Computed values

crystal  system  functional  remark  result
C3≡Si• dangling bond near the SiO₂/4H-SiC(11̄00) interface  0.2 Å into the 4H-SiC from interface 1, total charge 0, reaction: Si• + HF → Si-F + H  HISS + transition-state theory with a kT/h prefactor  one path at one site in one model; the released atom ends up bonded, not free; a higher saddle may be missing; not checked against measurements  log10 of the zero-point-corrected forward rate per second (at 125 °C) 0.5; log10 of the zero-point-corrected forward rate per second (at 400 °C) 5.8
a regular Al-O bond near the interface of Al2O3 on GaN(0001)  1.1 Å into the amorphous Al2O3 from interface 2, the N face, (000-1), of GaN against Al2O3, total charge 0, reaction: among the atoms of Al-O + HF, a step that breaks Al-O and O-H and forms Al-O and O-H  RPBE + transition-state theory with a kT/h prefactor  one path at one site in one model; a more direct path may be much lower; more than one step, with one saddle converged; not checked against measurements  log10 of the zero-point-corrected forward rate per second (at 125 °C) -12.5; log10 of the zero-point-corrected forward rate per second (at 400 °C) -1.9; log10 of the zero-point-corrected reverse rate per second (at 125 °C) -8.0; log10 of the zero-point-corrected reverse rate per second (at 400 °C) 0.8
a Si dangling bond (backed by three Si) near the interface of SiO2 on Si(001)  0.7 Å into the Si from interface 2, total charge 0, reaction: Si-H + H2O → Si-OH + H2  HISS + transition-state theory with a kT/h prefactor  one path at one site in one model; not checked against measurements  log10 of the zero-point-corrected forward rate per second (at 125 °C) -8.4; log10 of the zero-point-corrected forward rate per second (at 400 °C) 0.5; log10 of the zero-point-corrected reverse rate per second (at 125 °C) -12.4; log10 of the zero-point-corrected reverse rate per second (at 400 °C) -1.8
As DB with three Ga back bonds near the HfO₂/(110) GaAs interface  1.2 Å into the GaAs from interface 2, the lower (110) face of GaAs against HfO2, total charge 0, reaction: As• + NH3 → As-NH2 + H  r2SCAN+rVV10 + transition-state theory with a kT/h prefactor  one path at one site in one model; the released atom ends up bonded, not free; more than one step, with one saddle converged; not checked against measurements  log10 of the zero-point-corrected forward rate per second (at 125 °C) -13.7; log10 of the zero-point-corrected forward rate per second (at 400 °C) -2.6
oxygen vacancy near the interface of silicon (001) with HfSiO₄  7.1 Å into the amorphous HfSiO4 from interface 1, the upper (001) face of Si against HfSiO4, total charge 0, reaction: the O vacancy + H2 → 2 H on its cations  HSE06 + transition-state theory with a kT/h prefactor  one path at one site in one model; not checked against measurements  log10 of the zero-point-corrected forward rate per second (at 125 °C) 4.7; log10 of the zero-point-corrected forward rate per second (at 400 °C) 8.3; log10 of the zero-point-corrected reverse rate per second (at 125 °C) -1.1; log10 of the zero-point-corrected reverse rate per second (at 400 °C) 4.9
missing O atom near the interface of Al₂O₃ on In₀.₅Ga₀.₅As(001) terminated by cations  1.0 Å into the amorphous Al2O3 from interface 1, the upper cation-terminated (001) face of In0.5Ga0.5As against Al2O3, total charge 0, reaction: the O vacancy + H2 → 2 H on its cations  HSE06 + transition-state theory with a kT/h prefactor  one path at one site in one model; not checked against measurements  log10 of the zero-point-corrected forward rate per second (at 125 °C) 8.6; log10 of the zero-point-corrected forward rate per second (at 400 °C) 10.6; log10 of the zero-point-corrected reverse rate per second (at 125 °C) -7.7; log10 of the zero-point-corrected reverse rate per second (at 400 °C) 1.0
regular network La-O bond near the interface of a-SiO₂ with an a-La₂O₃ overlayer  0.1 Å into the amorphous SiO2 from interface 1, total charge 0, reaction: La-O + H2O → La-OH + H-O  HSE06 + transition-state theory with a kT/h prefactor  one path at one site in one model; the bonds that change differ from those named; not checked against measurements  log10 of the zero-point-corrected forward rate per second (at 125 °C) -22.1; log10 of the zero-point-corrected forward rate per second (at 400 °C) -7.6; log10 of the zero-point-corrected reverse rate per second (at 125 °C) 10.4; log10 of the zero-point-corrected reverse rate per second (at 400 °C) 11.6
vacant O site near the interface of orthorhombic-phase HfO₂(100) on amorphous SiO₂  1.9 Å into the amorphous SiO2 from interface 1, total charge 0, reaction: Si-Si + H2 → Si-H + H-Si  r2SCAN+rVV10 + transition-state theory with a kT/h prefactor  one path at one site in one model; may include a change elsewhere in the stack; not checked against measurements  log10 of the zero-point-corrected forward rate per second (at 125 °C) -17.5; log10 of the zero-point-corrected forward rate per second (at 400 °C) -4.9
a Ge dangling bond (backed by two Ge and one O) near the interface of Al2O3 on Ge(001)  0.3 Å into the Ge from interface 2, the lower (001) face of Ge against Al2O3, total charge 0, reaction: Ge-H + HF → Ge-F + H2  HISS + transition-state theory with a kT/h prefactor  one path at one site in one model; the reactants have a lower arrangement; not checked against measurements  log10 of the zero-point-corrected forward rate per second (at 125 °C) -5.1; log10 of the zero-point-corrected forward rate per second (at 400 °C) 2.5
a Ga dangling bond (backed by three N) near the interface of SiO2 on the polar faces of GaN  0.7 Å into the GaN from interface 1, the Ga face, (0001), of GaN against SiO2, total charge 0, reaction: among the atoms of Ga-H + H2O, a step that breaks Ga-H and O-H and forms Ga-O, Ga-H and H-H  HSE06 + transition-state theory with a kT/h prefactor  one path at one site in one model; a more direct path may be much lower; not checked against measurements  log10 of the zero-point-corrected forward rate per second (at 125 °C) 0.7; log10 of the zero-point-corrected forward rate per second (at 400 °C) 5.9
an O vacancy near the interface of SiO2 on Si0.75Ge0.25(110) strained to Si  0.1 Å into the Si0.75Ge0.25 from interface 1, total charge 0, reaction: Si-Si + H2O → Si-OH + H-Si  r2SCAN+rVV10 + transition-state theory with a kT/h prefactor  one path at one site in one model; an end point may not be fully relaxed; not checked against measurements  log10 of the zero-point-corrected forward rate per second (at 125 °C) -4.8; log10 of the zero-point-corrected forward rate per second (at 400 °C) 2.7; log10 of the zero-point-corrected reverse rate per second (at 125 °C) -11.7; log10 of the zero-point-corrected reverse rate per second (at 400 °C) -1.4
dangling bond on an As atom back-bonded to two Ga atoms close to the As-terminated GaAs(001)/Al₂O₃ interface  0.7 Å into the GaAs from interface 1, the upper As-terminated (001) face of GaAs against Al2O3, total charge 0, reaction: As-H + H′2 → As-H′ + HH′  r2SCAN + transition-state theory with a kT/h prefactor  one path at one site in one model; an end point may not be fully relaxed; more than one step, with one saddle converged; not checked against measurements  log10 of the zero-point-corrected forward rate per second (at 125 °C) 1.4; log10 of the zero-point-corrected forward rate per second (at 400 °C) 6.3